Crystal, Space group, Case, Method, Remark, Energy of CH4's fragments side by side in r2SCAN [eV]
Al4LaC3N, C2/m, (201) facet, DFT (r2SCAN), "on (201), C next to La, H to C", -0.02
Sm2Pt2In intermetallic, P4/mbm, (201) facet, DFT (r2SCAN), "on (201), nearest to Pt and Sm", 0.47
SmIrIn intermetallic, P-62m, (11-21) facet, DFT (r2SCAN), "on the IrIn side of (11−21), nearest to Ir", 0.16
Sc2CoGa, Fm-3m, (110) surface, DFT (r2SCAN), "on (110), next to Co and Sc", -1.48
TiSi15C16, P3m1, (10-10) surface, DFT (r2SCAN), "on the TiSi3C4 side of (10−10), C next to Ti, H to C", -1.23
LaTh2Ni intermetallic, Pnma, (010) facet, DFT (r2SCAN), "on (010), C next to Th, H to La and Th", -0.75
La3Pd4Zn7 intermetallic, C2/m, (001) facet, DFT (r2SCAN), "on (001), next to La and Pd", 0.66
Al12Ir2Ni9CoLa12, Pm, (10-1) facet, DFT (r2SCAN), "on the La3CoNi2 side of (10−1), next to Co and La", -0.87